{"compound": "monoclinic RuPSe", "space_group": "P2_1/c, No. 14", "system": "H in an interstitial position, growth conditions most conducive to defect formation", "method": "r2SCAN with HSE06 band edges", "remark": "further charges may be stable", "formation energy with Fermi level at valence band top (charge +1) [eV]": 1.07, "formation energy with Fermi level at valence band top (charge 0) [eV]": 1.84, "formation energy with Fermi level at valence band top (charge -1) [eV]": 2.59}
{"compound": "ZnGa2SiAs4", "space_group": "I-42m", "system": "(110) surface, ending in Ga2As2 over ZnSiAs2 and, on the other side, ending in ZnSiAs2 over Ga2As2", "method": "r²SCAN", "mean surface energy [J/m²]": 0.75, "empty surface states below conduction bottom [eV]": 0.73, "mean tensile surface stress averaged over directions [N/m]": 0.7}
{"compound": "hexagonal LaCrGe3 (10-11)", "space_group": "P6_3/mmc, No. 194", "system": "2 Ge termination above Cr and, on the other side, Ge termination above La", "method": "r²SCAN", "mean surface energy [J/m²]": 1.07, "mean tensile surface stress averaged over directions [N/m]": 1.0}
{"compound": "HfTaSe", "space_group": "P4/nmm", "method": "r2SCAN+rVV10", "layer strain when freed [%]": -0.3, "layer spacing in the crystal [Å]": 9.82, "shortest contact between layers [Å]": 3.66}
{"compound": "andalusite (Al2SiO5)", "system": "Al–Si exchange defect, charge: 0", "method": "r²SCAN", "energy to exchange two nearby atoms [eV]": 1.09}
{"compound": "cubic Mn2VAl (111)", "space_group": "Fm-3m, No. 225", "system": "a half-occupied layer of V termination above Mn", "method": "r²SCAN", "outer atoms move out from slab middle (V) [Å]": -0.22}
{"compound": "thortveitite (Sc2Si2O7)", "system": "native Sc interstitial", "method": "r2SCAN with HSE06 band edges", "remark": "further charges may be stable", "transition level above valence band (+3/+2) [eV]": 3.51, "transition level below conduction band (+3/+2) [eV]": 2.88, "transition level above valence band (+2/+1) [eV]": 4.63, "transition level below conduction band (+2/+1) [eV]": 1.75}
{"compound": "orthorhombic YMgAlSe4", "space_group": "Imma, No. 74", "system": "Er incorporated on the Y sublattice, growth conditions most conducive to defect formation", "method": "r2SCAN+rVV10 with HSE06 band edges", "formation energy with Fermi level at valence band top (charge 0) [eV]": 0.01}
{"compound": "Ba7Al10", "space_group": "R-3m", "system": "(01-12) surface, ending in Ba over Ba and Al", "method": "r²SCAN", "work function [eV]": 2.18}
{"compound": "monoclinic ordered In0.25Ga0.75N", "space_group": "Cm, No. 8", "system": "In monovacancy, in equilibrium with the competing phases the host would decompose into", "method": "r2SCAN with HSE06 band edges", "remark": "further charges may be stable", "formation energy with Fermi level at valence band top (charge -3) [eV]": 11.31}
{"compound": "Cu3Sn(PO4)4", "space_group": "Pm", "system": "(010) surface, ending in 2 O over Cu2P2O4, from the bulk band edges", "method": "HSE", "ionization energy [eV]": 8.81}
{"compound": "trigonal Ti2SnO6", "space_group": "P-31m, No. 162", "system": "native O interstitial, growth conditions most conducive to defect formation", "method": "r2SCAN with HSE06 band edges", "remark": "further charges may be stable", "formation energy with Fermi level at valence band top (charge +2) [eV]": 1.05, "formation energy with Fermi level at valence band top (charge +1) [eV]": 2.46, "formation energy with Fermi level at valence band top (charge 0) [eV]": 3.68, "formation energy with Fermi level at valence band top (charge -1) [eV]": 7.02, "formation energy with Fermi level at valence band top (charge -2) [eV]": 9.06}
{"compound": "Cu2Zn0.25Mg0.75SiSe4", "space_group": "Pmn2_1, No. 31", "system": "random mixed crystal", "method": "r²SCAN", "mean nearest neighbour distances (Zn–Se) [Å]": 2.49, "mean nearest neighbour distances (Mg–Se) [Å]": 2.59}
{"compound": "HgSnSe", "space_group": "R3m", "method": "r2SCAN+rVV10", "layer strain when freed [%]": 0.2, "layer spacing in the crystal [Å]": 8.61, "shortest contact between layers [Å]": 3.69}
{"compound": "triclinic IrNb9S20", "space_group": "P-1, No. 2", "method": "r2SCAN+rVV10", "states at Fermi level with spin-orbit coupling [per eV per atom]": 0.32, "cohesive energy with spin-orbit coupling [eV/atom]": 5.38}
{"compound": "tetragonal Sr2AuGa7 (001)", "space_group": "P4mm, No. 99", "system": "Ga termination above 2 Ga and Au", "method": "r²SCAN", "work function [eV]": 4.14}